[optB88-vdW//rev-vdW-DF2] RuO(chd) adsorbed on Ru(10-15) precovered with 11.8 O per nm², 1.35 nm² cell, chd: 1,3-cyclohexadiene (remark: the same calculation in rev-vdW-DF2 missed its lab check on clean surfaces; the layer rearranges into a higher form than its reference, and a lower one may exist; an adsorbed state may be short-lived; the search may have missed a lower arrangement of the layer; it binds differently on the clean surface): adsorption energy difference from the bare surface (positive if weaker) = 3.00 eV
[optB88-vdW//rev-vdW-DF2] SiH₄ on Si-terminated Mo₃Si(110) with 8.9 preadsorbed Si atoms per nm², 1.35 nm² cell (remark: the same calculation in rev-vdW-DF2 missed its lab check on clean surfaces; it binds differently on the clean surface): adsorption energy difference from the bare surface (positive if weaker) = 0.91 eV
[rev-vdW-DF2] Si₂H₆ adsorbed on Si-terminated CoSi₂(111) carrying 2.7 preadsorbed C5H5 per nm², 1.49 nm² cell (remark: this method missed its lab check on clean surfaces; the search may have missed a lower arrangement of the layer; the clean surface's cell may differ in width): adsorption energy difference from the bare surface (positive if weaker) = -0.02 eV
[optB88-vdW//rev-vdW-DF2] adsorbed CH₂CH₂OH on Rh(111) bearing 1.3 preadsorbed 1,1,1,5,5,5-hexafluoroacetylacetonate (hfac) groups per nm², 1.57 nm² cell, hfac: hexafluoroacetylacetonate (remark: the same calculation in rev-vdW-DF2 missed its lab check on clean surfaces; the clean surface's cell may differ in width): adsorption energy difference from the bare surface (positive if weaker) = -0.42 eV
[rev-vdW-DF2] SiH₃SiH₂ on NiSi(111) (Ni/Si termination) precovered by 1-dimethylamino-2-propoxide at 1.9 per nm², 1.54 nm² cell, dmap: 1-dimethylamino-2-propoxide (remark: this method missed its lab check on clean surfaces; the layer has a lower arrangement that the search missed; the clean surface's cell may differ in width): adsorption energy difference from the bare surface (positive if weaker) = 0.20 eV
[optB88-vdW//rev-vdW-DF2] Cu(P(CH3)3)(acac) adsorbed on Al-terminated θ-CuAl2(001) precovered with 5.5 C2H5 per nm², 1.83 nm² cell, acac: acetylacetonate (remark: the same calculation in rev-vdW-DF2 missed its lab check on clean surfaces; the surface itself rearranges; an adsorbed state may be short-lived; it may split as it lands; a bond is so stretched that an adsorbate may be little more than its pieces; the clean surface was searched harder than the layer; it binds differently on the clean surface): adsorption energy difference from the bare surface (positive if weaker) = 2.87 eV
[rev-vdW-DF2] HCHO on C₆H₆/Mo(110) at a precoverage of 1.7 C₆H₆/nm², 1.75 nm² cell (remark: this method missed its lab check on clean surfaces; the clean surface's cell may differ in width): adsorption energy difference from the bare surface (positive if weaker) = 0.00 eV
[rev-vdW-DF2] HCl* on RuAl(100) (Al-terminated) with 5.6 Cl per nm² pre-adsorbed, 1.07 nm² cell (remark: this method missed its lab check on clean surfaces; an adsorbed state may be short-lived; the search may have missed a lower arrangement of the layer; it binds differently on the clean surface): adsorption energy difference from the bare surface (positive if weaker) = -0.48 eV
[optB88-vdW//rev-vdW-DF2] CH2OH adsorbed on Ir(111) precovered with 1.9 (Cp) per nm², 1.61 nm² cell (remark: the same calculation in rev-vdW-DF2 missed its lab check on clean surfaces; the layer has a lower arrangement that the search missed; the clean surface's cell may differ in width): adsorption energy difference from the bare surface (positive if weaker) = 0.14 eV
[rev-vdW-DF2] SiH₃N(CH₃)₂ adsorbed on Si-terminated RhSi(011) (MnP type, axes b < a < c) carrying 7.6 preadsorbed Cl per nm², 1.58 nm² cell (remark: this method missed its lab check on clean surfaces; the layer rearranges into a higher form than its reference, and a lower one may exist; an adsorbed state may be short-lived; it may split as it lands): adsorption energy difference from the bare surface (positive if weaker) = 0.78 eV
[optB88-vdW//rev-vdW-DF2] atomic H adsorbed on Co/Si-terminated CoSi(100) precovered with 15.4 H per nm², 1.56 nm² cell (remark: the same calculation in rev-vdW-DF2 missed its lab check on clean surfaces; the clean surface's cell may differ in width): adsorption energy difference from the bare surface (positive if weaker) = 0.21 eV
[r2SCAN+rVV10//rev-vdW-DF2] AlCl3 adsorbed on Al/Ni-terminated NiAl(110) precovered with 1.2 iPr-dad per nm², 1.64 nm² cell, iPr-dad: 1,4-diisopropyl-1,4-diazabutadiene (remark: the same calculation in rev-vdW-DF2 missed its lab check on clean surfaces; the clean surface's cell may differ in width): adsorption energy difference from the bare surface (positive if weaker) = -0.41 eV